Computed values

* α-cristobalite SiO₂(101) with a single-silanol density of 4.9 nm⁻², band of the bend of OH bonded to Si (mixed with the antisymmetric Si-O stretch of O bonded to two Si; the higher in wavenumber of 2 such; one mode per cell) at the reacting site after the step O-SiMe3* + SiH(NMe2)3 → O-SiH(NMe2)2* + SiMe3(NMe2) (earlier: SiMe3(NMe2) binds at O-H and loses NMe2 as HNMe2), cell covering 1.6 square nanometres: rev-vdW-DF2 (remark: such values missed their lab check in r2SCAN+rVV10; the product may have lower forms) harmonic wavenumber 1056 cm-1